compound	symmetry	system	functional	remark	result
Co2Mo3NiSi3	P3m1	-1% uniaxial strain along [1-100]	HISS	-	volume 14 Å³/atom
AlGaNb6	Pm-3	on the lattice of Nb6AlSn	HSE06	-	density of states within about 0.2 eV of the Fermi level 0.960 states/eV per atom
Sb2VZr6	P-62m	-	PBEsol+DMFT	-	largest lasting moment of a d shell in the paramagnet 0.266 μB; largest instantaneous moment of a d shell 1.928 μB; mass enhancement of the quasiparticles 1.060
CsNa2PSe4	I-42m	-	r²SCAN	-	elastic constant C33 26.68 GPa; elastic constant C44 6.23 GPa; Poisson's ratio (Hill average) 0.317; longitudinal speed of sound in a polycrystal 3.050 km/s; transverse speed of sound in a polycrystal 1.578 km/s; elastic Debye temperature 167.0 K
C5FeSe5	C2/c	-	HSE06	-	calculated smallest direct gap 2.454 eV; hole mass (harmonic mean over directions) 1.122 m_e
Co2Fe5Ni5	C2/m	-	HSE06	doubtful: it includes the strain energy of another functional's geometry	energy of formation -0.2 eV/atom
MoWSi2C4	P3m1	-	PET-OMAD-S (machine-learned potential)	-	shear modulus (Hill average) 86.44 GPa; Young's modulus (Hill average) 230.1 GPa; elastic constant C11 341.9 GPa; elastic constant C12 150.9 GPa; elastic constant C13 151.5 GPa; elastic constant C33 469.8 GPa
Au2Cs4PSb	Amm2	-	r²SCAN	-	transverse speed of sound in a polycrystal 0.939 km/s; elastic Debye temperature 92.83 K